Cu<sub>4</sub>TiS<sub>4</sub> (space group I-42m) by r²SCAN -> V/N 17 Å³ per atom